{"compound": "monoclinic La3Ru2Al3", "space_group": "C2/m, No. 12", "method": "HSE03", "density of states within about 0.2 eV of the Fermi energy [states/eV per atom]": 0.495}
{"compound": "monoclinic dizinc pyrophosphate (Zn2P2O7)", "space_group": "P21/c, No. 14", "method": "DFT-PBEsol", "orientationally averaged effective hole mass (harmonic average) [m_e]": 1.431}